compound	system	method	remark	result
Hf₀.₅Zr₀.₅O₂ (Pca2₁)	epitaxially strained to the (001) plane of the polar phase at -2% biaxial strain, in its own lowest-energy orientation, single Hf₁₆Zr₁₆O₆₄ SQS	r2SCAN+rVV10	-	effective coordination of Hf atoms 6.8; average bond length lav of Hf 2.132 Å; effective coordination of Zr atoms 6.7; average bond length lav of Zr 2.144 Å; effective coordination of O atoms 3.4; average bond length lav of O 2.136 Å
polar orthorhombic (Pca21) HfO2	(011) film at -2% biaxial strain	r2SCAN+rVV10	-	effective coordination of Hf atoms 6.8; average bond length lav of Hf 2.119 Å; effective coordination of O atoms 3.4; average bond length lav of O 2.117 Å
rutile TiO₂ supercell (8 formula units) with 1 Hf substituting for Ti	(001)-oriented film under +2% biaxial strain, space group C2	r2SCAN+rVV10	not checked against measurements	Hf-site ECoN 6; largest Hf displacement magnitude u_max from ideal positions 0.02 Å; largest O displacement magnitude u_max from ideal positions 0.11 Å